DFT results

According to r2SCAN meta-GGA, monoclinic Ir$_{2}$BiSbP$_{2}$ (P2$_{1}$, no. 4) has an electron effective mass m* of 0.38 m0. According to mBEEF, tetragonal Cs$_{2}$Sr$_{2}$PBi (P4mm, no. 99) has an electron effective mass m* of 0.24 m0. According to HISS, triclinic Na$_{2}$HgGeTeSSe$_{2}$ (P1, no. 1) has an electron effective mass m* of 0.18 m0. At the HSE03+SOC level, tetragonal AgCuZnSiS$_{4}$ (I$\bar{4}$, no. 82) shows an electron effective mass m* of 0.23 m0. According to MVS, monoclinic ScNbS$_{4}$ (P2/c, no. 13) has an electron effective mass m* of 0.45 m0. At the BLYP level, MgHg2S3 (Cmc21) shows an electron effective mass m* of 0.10 m0. According to LAK, Mg4InNbO8 (F-43m) (remark: doubtful) has an electron effective mass m* of 4.94 m0. According to DFT-LDA, tetragonal Al$_{2}$GeSe (I$\bar{4}$2d, no. 122) has an electron effective mass m* of 0.32 m0. At the r2SCAN meta-GGA level, cubic NaSrZnBi (F$\bar{4}$3m, no. 216) shows an electron effective mass m* of 0.22 m0. According to SCAN+rVV10, rhombohedral ordered Sr0.5Ca0.5CO3 (#148) (remark: doubtful) has an electron effective mass m* of 0.79 m0. According to AK13, NbRuP (F-43m) has an electron effective mass m* of 0.30 m0. At the MS0 level, trigonal CaAl$_{2}$Si$_{2}$O$_{8}$ (P$\bar{3}$, no. 147) shows an electron effective mass m* of 0.47 m0. According to TASK, tetragonal Ag$_{4}$TiSe$_{4}$ (I$\bar{4}$2m, no. 121) has an electron effective mass m* of 2.22 m0. At the DFT (PBEsol) level, monoclinic In$_{3}$YSb$_{2}$Te$_{6}$ (Cm, no. 8) shows an electron effective mass m* of 0.16 m0. At the DFT (PBEsol) level, CsScCdCl6 (P312) (remark: doubtful) shows an electron effective mass m* of 1.53 m0. According to rVV10, monoclinic InAlS$_{3}$ (C2/m, no. 12) has an electron effective mass m* of 0.22 m0. At the HSE06 hybrid DFT level, monoclinic Sr4BeCdP2As2 (#6) (remark: doubtful) shows an electron effective mass m* of 0.18 m0. According to rMGGAC, tetragonal RbCsS (P4/nmm, no. 129) has an electron effective mass m* of 0.42 m0. According to DFT-LDA, PbCdSe2 (R3m) has an electron effective mass m* of 0.24 m0. According to SCAN+rVV10, tetragonal Mg$_{4}$ZnS$_{5}$ (I$\bar{4}$m2, no. 119) has an electron effective mass m* of 0.26 m0. At the LAK level, monoclinic In$_{2}$Al$_{4}$AsPSb$_{4}$ (Cm, no. 8) (remark: doubtful: the gap is so narrow that the bands may be inverted) shows an electron effective mass m* of 0.15 m0. According to r2SCAN meta-GGA, triclinic CuAgZnSiSTe$_{3}$ (P1, no. 1) (remark: doubtful) has an electron effective mass m* of 0.13 m0. At the TM level, Na2GeCl4 (Cmmm) (remark: doubtful) shows an electron effective mass m* of 0.69 m0. According to r2SCAN+D3(BJ)-ATM, CdInAlSe3Te (P1) has an electron effective mass m* of 0.18 m0. At the r2SCAN meta-GGA level, monoclinic Mg$_{3}$Zn$_{3}$S$_{2}$Te$_{2}$Se$_{2}$ (Cm, no. 8) shows an electron effective mass m* of 0.19 m0. At the DFT (PBEsol) level, tetragonal KInF$_{2}$Cl$_{2}$ (P4/mmm, no. 123) shows an electron effective mass m* of 0.37 m0. At the HSE06 hybrid DFT level, trigonal CaSWO$_{6}$ (P3, no. 143) (remark: doubtful) shows an electron effective mass m* of 1.77 m0. According to HSE06 hybrid DFT, rhombohedral Ga$_{5}$As$_{4}$Sb (R3m, no. 160) has an electron effective mass m* of 0.05 m0. According to DFT-LDA, cubic NaSrSb (F$\bar{4}$3m, no. 216) has an electron effective mass m* of 0.17 m0. According to r2SCAN+D3(BJ)-ATM, tetragonal Li$_{2}$LaInO$_{4}$ (I$\bar{4}$2m, no. 121) has an electron effective mass m* of 0.52 m0. At the MS0 level, tetragonal KMg$_{4}$Sb$_{3}$ (P4/mmm, no. 123) shows an electron effective mass m* of 0.40 m0. At the r2SCAN-L level, orthorhombic Pb$_{4}$Se$_{2}$STe (Cmmm, no. 65) (remark: doubtful) shows an electron effective mass m* of 0.15 m0.